Computed values

rhombohedral Li3SrTcN3 (R-3) by r2SCAN shifted to the HSE06 gap -> ordinary refractive index at 589 nm 3.02, n (E ∥ c, λ = 589 nm) 3.23
tetragonal NdBi(PO4)2 (I-4m2) by r2SCAN shifted to the HSE06 gap -> ordinary refractive index at 589 nm 1.85, n (E ∥ c, λ = 589 nm) 1.95
BOS (P1) by r2SCAN+rVV10 shifted to the HSE06 gap -> n(589 nm) at 39° from c 1.72, n(589 nm) at 51° from c 2.01, refractive index along the a axis at 589 nm 2.57
monoclinic KCdB3O6 (C2/c) by r2SCAN shifted to the HSE06 gap -> n(589 nm) at 6° from c 1.54, refractive index along the b axis at 589 nm 1.63, principal refractive index at 589 nm (axis close to the bc-plane normal) 1.64
tetragonal MgSe (P4_2/mnm) by r2SCAN+rVV10 shifted to the HSE06 gap -> ordinary refractive index at 589 nm 2.13, n (E ∥ c, λ = 589 nm) 2.12; vs observed: MgSe (phase not stated): refractive index = 2.44 (at 589 nm), refractive index = 2.48 (at 589 nm)
TlIrH2Cl8 (P-1) by r2SCAN+rVV10 shifted to the HSE06 gap -> refractive index along the b axis at 589 nm 2.01, refractive index n at 6° from [100] (λ = 589 nm) 2.11, refractive index n for 589 nm light polarised almost normal to the a–b plane 2.80
RaCa2(CO3)2F2 (Cmcm) by r2SCAN shifted to the HSE06 gap -> refractive index along the a axis at 589 nm 1.67, refractive index along the b axis at 589 nm 1.54, n (E ∥ c, λ = 589 nm) 1.66
YbFe(PO4)2 (C2/m) by r2SCAN+U shifted to the HSE06 gap -> n(589 nm) at 14° from the b axis 1.71, n(589 nm) at 7° from c 1.76, refractive index n at 15° from [100] (λ = 589 nm) 1.80
Tl3Ac2BiS6 (C2/m) by r2SCAN shifted to the HSE06 gap+SOC -> refractive index along the b axis at 589 nm 3.52, refractive index n at 47° from [100] (λ = 589 nm) 3.58, n(589 nm) at 29° from c 3.75
triclinic C20H20N6NiO10 (P-1) by r2SCAN+rVV10 shifted to the HSE06 gap -> n(589 nm) at 29° from the b axis 1.61, n(589 nm) at 42° from c 1.88, n(589 nm) at 50° from c 2.01
GaP (P42/mnm) by r2SCAN shifted to the HSE06 gap -> ordinary refractive index at 589 nm 3.23, n (E ∥ c, λ = 589 nm) 3.09; vs observed: GaP (F-43m): refractive index = 3.45 (300 K), refractive index = 3.45 (at 560 nm)
trigonal Ba2SnTe3 (P-3m1) by r2SCAN+rVV10 shifted to the HSE06 gap -> ordinary refractive index at 589 nm 3.52, n (E ∥ c, λ = 589 nm) 3.30
LiEuAs2O7 (P1) by r2SCAN shifted to the HSE06 gap -> n(589 nm) at 53° from the b axis 1.65, n(589 nm) at 38° from c 1.69, refractive index n at 28° from [100] (λ = 589 nm) 1.70
rhombohedral BaIn2SnBr6 (R3) by r2SCAN+rVV10 shifted to the HSE06 gap -> ordinary refractive index at 589 nm 2.30, n (E ∥ c, λ = 589 nm) 2.35
tetragonal YBi2O4I (P4/mmm) by r2SCAN shifted to the HSE06 gap+SOC -> ordinary refractive index at 589 nm 2.83, n (E ∥ c, λ = 589 nm) 2.58
monoclinic BaGaThN3 (P2_1/m) by r2SCAN shifted to the HSE06 gap -> n(589 nm) at 28° from c 2.41, refractive index n at 38° from [100] (λ = 589 nm) 2.56, refractive index along the b axis at 589 nm 2.60
monoclinic Ca2ScRuO6 (P2_1/c) by r2SCAN shifted to the HSE06 gap -> refractive index n at 20° from [100] (λ = 589 nm) 2.44, refractive index along the b axis at 589 nm 2.48, n(589 nm) at 15° from c 2.52
orthorhombic K2Li4SbAs (Pmm2) by r2SCAN shifted to the HSE06 gap -> refractive index along the a axis at 589 nm 2.73, refractive index along the b axis at 589 nm 2.95, n (E ∥ c, λ = 589 nm) 2.99
Rb3GdSb2O6 (P-3m1) by r2SCAN shifted to the HSE06 gap -> ordinary refractive index at 589 nm 1.94, n (E ∥ c, λ = 589 nm) 1.86
triclinic Sr2Te2S5 (P-1) by r2SCAN+rVV10 shifted to the HSE06 gap -> n(589 nm) at 40° from c 3.34, n(589 nm) at 43° from the b axis 2.59, refractive index n at 38° from [100] (λ = 589 nm) 3.11
rhombohedral ZrNb(PO4)3 (R3c) by r2SCAN shifted to the HSE06 gap -> ordinary refractive index at 589 nm 1.77, n (E ∥ c, λ = 589 nm) 1.76
monoclinic TlMoF4 (C2/c) by r2SCAN+U shifted to the HSE06 gap -> refractive index n at 36° from [100] (λ = 589 nm) 1.80, refractive index along the b axis at 589 nm 1.82, n(589 nm) at 18° from c 1.85
CsRbAgP (P21/m) by r2SCAN+rVV10 shifted to the HSE06 gap -> refractive index n at 36° from [100] (λ = 589 nm) 2.53, n(589 nm) at 53° from c 3.13, refractive index along the b axis at 589 nm 3.53
monoclinic Rb2Y4Cu4S9 (C2/m) by r2SCAN shifted to the HSE06 gap -> refractive index n at 18° from [100] (λ = 589 nm) 2.58, refractive index along the b axis at 589 nm 2.62, n(589 nm) at 37° from c 2.74
monoclinic LaYO2Se (P2_1/m) by r2SCAN shifted to the HSE06 gap -> refractive index at 589 nm normal to the bc plane 2.24, refractive index along the b axis at 589 nm 2.28, n (E ∥ c, λ = 589 nm) 2.36
orthorhombic Zn2SiO4 (Pnma) by r2SCAN shifted to the HSE06 gap -> refractive index along the a axis at 589 nm 1.78, refractive index along the b axis at 589 nm 1.80, n (E ∥ c, λ = 589 nm) 1.81; vs observed: Zn2SiO4 (willemite, R-3): refractive index = 1.696 (at 589 nm, in the basal plane), refractive index = 1.723 (at 589 nm, along c)
C4H6CuO5 (Pmn21) by r2SCAN+rVV10 shifted to the HSE06 gap -> refractive index along the a axis at 589 nm 1.69, refractive index along the b axis at 589 nm 1.63, n (E ∥ c, λ = 589 nm) 1.63
Ta2Ir2GaSb (I-42d) by r2SCAN shifted to the HSE06 gap -> ordinary refractive index at 589 nm 4.74, n (E ∥ c, λ = 589 nm) 4.82
SrGa12O19 (P63/mmc) by r2SCAN shifted to the HSE06 gap -> ordinary refractive index at 589 nm 1.92, n (E ∥ c, λ = 589 nm) 1.91
rhombohedral NaTlCl2 (R-3m) by r2SCAN+rVV10 shifted to the HSE06 gap -> ordinary refractive index at 589 nm 1.94, n (E ∥ c, λ = 589 nm) 1.99
YScS3 (Pnma) by r2SCAN shifted to the HSE06 gap -> refractive index along the a axis at 589 nm 2.83, refractive index along the b axis at 589 nm 2.75, n (E ∥ c, λ = 589 nm) 2.76
monoclinic C12H15ClFN (P2_1) by r2SCAN+rVV10 shifted to the HSE06 gap -> refractive index along the b axis at 589 nm 1.58, refractive index n at 46° from [100] (λ = 589 nm) 1.68, n(589 nm) at 30° from c 1.83